With HSE06-D3(BJ)//r²SCAN+rVV10, we obtain for tetrakis(dimethylamido)hafnium adsorbed on a full inhibitor layer of benzotriazole (bound by benzotriazole + NH2* → C6H4N3* + NH3; 3.4 per nm²), less one molecule per cell, on amorphous Si₃N₄ with 4.3×10¹⁴ cm⁻² NH₂ and 4.3×10¹⁴ cm⁻² NH (1.16 nm² periodic slab model) (remark: not checked against measurements; one patch of a glass that a learned potential made; the slab has a lower form) a molecular adsorption energy (negative if bound) of -1.10 eV.

With r²SCAN with a full core hole, we obtain for an O atom (neighbours Ga at 1.85 Å (which has 4 O), Zn at 2.01 Å (4 O), Zn at 2.01 Å (5 O), Zn at 2.03 Å (4 O)) in amorphous In-Ga-Zn oxide (In:Ga:Zn = 1:1:4) (defect-free, quenched sample 4, 1 eV broadening, energy scale calibrated to ZnO's measured peak) (remark: such values missed their lab check; a learned potential made the glass) an O K-edge absorption threshold (taken at a cross-section of 0.25 Mb) of 532.52 eV, an E_centroid (O K-edge XAS, 528–548 eV) of 538.64 eV, an O K-edge NEXAFS peak position (1st of 2) of 534.8 eV and a photon energy of O K-edge absorption peak 2 of 2 of 536.9 eV.

With harmonic transition-state theory on rev-vdW-DF2, we obtain for SiHF* → SiF* + H* on the Si-terminated TaSi₂(101̄2) surface (remark: this method missed its lab check on barriers) a log10 of the backward rate constant in site⁻¹ s⁻¹ at 300 °C and unit coverages of 10.8.

With r2SCAN, we obtain for a Ga atom (bonded to 4 O; 3.80 Å from the defect) (the lower in shift of 2 such) at an O vacancy holding one H (charge -1; as H on metal; the missing O was bonded to 4 Zn; nearest metals Zn at 1.6 Å, Zn at 1.8 Å, Zn at 1.9 Å, Zn at 2.1 Å and Zn at 2.9 Å) in amorphous Ga-Zn mixed oxide with a molar Ga-to-Zn ratio of 1:2 (remark: not checked against measurements; a learned potential made the glass; it may ionize in a larger cell; metals trap two of the electrons, and in HSE06 such forms are almost never as stable as charge +1; without the cell's charged background, about 0.2 eV higher per unit of positive charge; with the core hole its sign may differ) a ΔE_B(Ga 1s, initial state) with respect to the pristine-film Ga average of -0.78 eV and a Ga 1s binding energy shift without final-state effects, relative to the same atom in the absence of the defect of -0.18 eV.